First-principles data

RuIn3 in P42/mnm, #136, ε_[100] = +1%, uniaxial by DFT-PBEsol => average volume per atom 22.1 A^3/atom
Mg2Cu in Fm-3m, on the lattice of Mg2Ni by DFT-r2SCAN => calculated electronic band gap 0.00 eV; vs experimental value: unstrained Mg2Cu (Fddd): band gap = 0 eV (metallic, no gap)
rocksalt lithium hydride by WC => bulk modulus K 38 GPa; vs experimental value: bulk modulus = 33.6 GPa (polycrystal, 298 K, isothermal, 7Li isotope, Murnaghan fit, static compression)
MgIrRhAl in F-43m, #216, +3% biaxial strain parallel to (001) by PET-OMat-S (machine-learned potential) => E_strained − E_unstrained 23.82 meV per atom, mean in-plane stress σ_∥ (positive = tensile) 8.793 GPa